## Al4Si3O12 [I-42d], (116) surface
r2SCAN meta-GGA results
γ_surf: 1.67 J/m²

## MgNiTiO₉P₂ [Pnma], (001) facet
r2SCAN+U results
γ_surf: 1.04 J/m²

## double perovskite tricalcium tungstate, (102̄) facet
r2SCAN meta-GGA results
remark: perhaps lowered by a distortion
γ_surf: 1.14 J/m²

## Hg₂PoSe [I4̄2d], (110) facet
r2SCAN+rVV10 results
γ_surf: 0.26 J/m²

## AgAlAsO₄F [Pnna], (010) facet
r2SCAN+rVV10 results
γ_surf: 1.04 J/m²

## TlSbSeS [P1̄], (021) facet
r2SCAN+rVV10 results
γ_surf: 0.30 J/m²

## GaBa₂PSe₂ [Pnma], (101) facet
r2SCAN meta-GGA results
γ_surf: 0.50 J/m²

## Cd₃Ag [Pm3̄m], (211) facet
r2SCAN meta-GGA results
remark: perhaps lowered by a distortion
γ_surf: 0.54 J/m²

## RbBa2GeO4F [I4/mcm], (101) surface
r2SCAN meta-GGA results
γ_surf: 0.65 J/m²

## Sr₆ScGaB₆O₁₈ [R3̄], (32̄1̄2) facet
r2SCAN meta-GGA results
γ_surf: 1.05 J/m²

## Al₃Si [Pm3̄m], (211) facet
DFT (PBEsol) results
γ_surf: 0.92 J/m²

## L10 ZnNi, (201) facet, without spin polarization
r2SCAN meta-GGA results
γ_surf: 1.92 J/m²

## Al₄Pt₃Si₄ [Ibam], (170) facet
r2SCAN meta-GGA results
γ_surf: 1.14 J/m²

## Mg₆Ca₃Si₅ [P6₃/m], (101̄1) facet
r2SCAN meta-GGA results
γ_surf: 0.99 J/m²

## Ga₈Rh [I4/mcm], (110) facet
r2SCAN meta-GGA results
γ_surf: 0.76 J/m²

## chalcopyrite BeGeAs₂, (116) facet
r2SCAN+rVV10 results
γ_surf: 1.15 J/m²